Calculated properties

Compound & Space group & System & Functional & Remark & net spin within the atom's Voronoi cell [electrons] \\
\hline
monoclinic hafnium(IV) oxide & #14 & magnesium–tungsten complex (Mg$_\text{Hf}$–W$_\text{Hf}$), charge +1, spin 1/2, about C1 symmetry, nucleus: W with 7 O at 1.80 to 2.24 Å, part of the defect, 3.7 Å from the atom with the most spin & r2SCAN on HSE06 geometries & this charge is never the stable one & -0.001 \\